rutile GeO₂ (P4₂/mnm, #136), substitutional zinc on the germanium site (Zn_Ge), charge 0, spin 1, about Cs symmetry, nucleus: Zn with 6 O at 1.94 to 2.09 Å, part of the defect, 2.09 Å from the atom with the most spin by HSE06 -> quadrupole coupling eQVzz/h of ⁶⁷Zn 36.3 MHz, field-gradient asymmetry η 0.05, net spin on the atom (in its Voronoi cell) 0.164 electrons, net s spin on the atom (in its PAW sphere) -0.016 electrons, net p spin on the atom (in its PAW sphere) -0.019 electrons, net d spin on the atom (in its PAW sphere) 0.197 electrons
surface-hydroxylated m-HfO₂(001) (7.6 OH_br/nm²), surface O atom (bonded to 2 Hf, and to Hf of the adsorbate; 0.1 Å below the adsorbate-free surface's top heavy atom; O-Hf 2.05 to 2.15 Å, O-adsorbate Hf 2.03 Å; one of 2 alike) beside the adsorbed product of the step O-H* + O-Hf(NMe2)3* → (O)2Hf(NMe2)2* + HNMe2 (earlier: Hf(NMe2)4 binds at O-H and loses NMe2 as HNMe2), at a coverage of 0.95/nm² by HSE06 ΔSCF on r2SCAN+rVV10 geometries (remark: its lab check passed, but had no case like this; the product may have lower forms) -> core-level O 1s binding energy (from the vacuum level of the adsorbate-free surface, calibrated to one measured line) 535.09 eV, core-level O 1s binding-energy shift (relative to the substrate's own line) -0.22 eV
the reaction Ti(cyclo[CCHCHCHCH])(CH3)2(Cp)* → Ti(CH3)2(Cp)* + cyclo[CCHCHCHCH]* on Si-terminated C49-TiSi2(021) (axes a < c < b) by rev-vdW-DF2 (remark: this method missed its lab check; DFT didn't follow the whole path) -> activation barrier from the adsorbed reactant 1.13 eV
quartz (SiO₂) (P3₂21, #154), boron–hafnium complex (B_Si–Hf_Si), energetically preferred configuration in each charge state by r2SCAN (remark: not checked against measurements) -> transition level above valence band (0/-1) 1.31 eV, pressure coefficient of the transition level's height above the valence band (0/-1) 11 meV/GPa, pressure coefficient of the transition level's depth below the conduction band (0/-1) 82 meV/GPa
Mg₃CdTe₄ (P4̄3m, #215), substitutional zirconium on the cadmium site (Zr_Cd), ordered phase of the alloy by DD-RSH-CAM -> emission width at 300 K (electron capture at charge +2) 0.30 eV
H₂ on anatase TiO₂(101) after fluorination to 5.2 terminal and 5.2 bridging F per nm², molecular adsorption, coverage 0.86 nm⁻² by r2SCAN+rVV10 -> net Bader charge on the adsorbate 0.01 e, vacuum level shift on adsorption -0.01 eV
RuAl (Pm3̄m, #221), dissolved Os, chemical potentials bounded by the elemental phases or spontaneous vacancy formation, competing compounds not considered by r2SCAN (remark: this method missed its lab check) -> equilibrium activation energy of diffusion by Ru vacancies, from its most stable site (Ru-rich) 4.26 eV, equilibrium activation energy of diffusion by Ru vacancies, from its most stable site (Al-rich) 2.83 eV
non-crystalline In–Ga–Zn oxide with [In]:[Ga]:[Zn] = 1:2:1, O atom (neighbours Ga at 1.85 Å (which has 4 O), Ga at 1.86 Å (4 O), In at 2.16 Å (6 O)), undefected host, quenched structure no. 7, broadening width 1 eV, energies corrected to reproduce the experimental peak in ZnO by LAK with a full core hole on r2SCAN geometries (remark: such values missed their lab check; a learned potential made the glass) -> onset of the O K-edge absorption (where the cross-section reaches 0.25 Mb) 532.60 eV, centroid of the O K-edge absorption (over 528 to 548 eV) 538.34 eV, peak energy of the O K-edge absorption (1st of 2 peaks) 534.1 eV, peak energy of the O K-edge absorption (2nd of 2 peaks) 537.4 eV